Within r2SCAN, the (010) face of Al4CO4 (Cmc21) is found to have an ionization potential of 5.5 eV.
SbSe2 (C2/m) was studied in AMSET (on HSE06's bands), where its mobility of electrons in the photodiode equals 66.4 cm²/(V s) and its mobility of holes in the photodiode equals 88.2 cm²/(V s).